Simulation summary

Al5TiW2 in P4/mmm, no. 123, [110] axis strained uniaxially by +1%; PBEsol; volume per atom 15.1 Å^3/atom